First-principles data

At the r2SCAN level, Ba3(PO4)2 in R-3m shows an energy above the hull (EAH) of 0.0 meV atom⁻¹, a cohesion energy of 5.89 eV per atom and a density of 5.22 g/cc. In the lab, it shows a density of 5.25 g/cm³.